When the Na3As-type trisodium antimonide (10-11) surface (thickness t = 8.3 Å) is calculated with revTPSS, the calculated smallest direct gap is 0.483 eV. Experiment gives Na3Sb (hexagonal, P63/mmc) a band gap of 1.1 eV (n-type photocathode).
We ran GFN1-xTB (tight binding) on a neutral F interstitial in graphite (C) (P63/mmc) (36-atom cell) and found that its calculated energy gap between occupied and unoccupied states is 0.000 eV.
We ran PBE+D3(BJ) on a sheet of WSTe (R3m) (3 layers) and found that its average nearest-neighbor distance is 2.522 angstrom, its separation of the outermost nuclei along the surface normal is 16.23 angstrom and its average layer spacing d_avg is 6.413 angstrom.
We ran DFT (PBEsol) on the (010) facet of orthorhombic Ga (elemental gallium) (Cmce, orthorhombic) (thickness t = 11.5 Å) and found that its average nearest-neighbor distance is 2.596 angstrom, its film thickness (nucleus to nucleus) is 9.523 angstrom and its smallest interatomic separation is 2.550 angstrom.